DFT results

* amorphous multicomponent oxide with In, Ga and Zn cations in a mole ratio of 2:1:3, 12 Ga atoms, defect-free, quenched sample 7: HSE06 on r2SCAN geometries (remark: such values missed their lab check; a learned potential made the glass) mean absolute C_Q(⁷¹Ga) (all sites) 16.7 MHz, ⁷¹Ga QCC C_Q (mean magnitude over the 11 atoms with oxygen coordination number 4) 16.4 MHz